The reaction Si-N + HCl → Si-Cl + H-N of one molecule with one Si-N bond in silicon-rich hydrogenated amorphous silicon nitride (SiN:H) with 13% H (modelled as Si52N56H16) (at one 1.73 Å bond picked as typical, with the attacked Si bonded to 1 H, 2 N and 1 Si, and the leaving N to 3 Si at angles of 108° and 127° to the bond, with the molecule beside it, before it reacts) was studied in r2SCAN+rVV10 (remark: the glass is a bond-switching model), where its Bader charge of the attacked Si equals 1.91 e, its Bader charge of the leaving N equals -2.32 e, its Bader charge of the molecule's Cl equals -0.42 e and its Bader charge of the transferred H equals 0.36 e.
Within r2SCAN+rVV10, the reaction Si-O + H2 → Si-H + H-O of one molecule with one Si-O bond in densified SiO2 glass (one 1.65 Å bond screened for a low transition-state energy, first shell of attacked Si: 4 O, of leaving O: 2 Si at 123° from the bond, before the molecule is introduced) (remark: the glass is a bond-switching model) is found to have a Bader charge of the attacked Si of 3.26 e and a Bader charge of the leaving O of -1.62 e.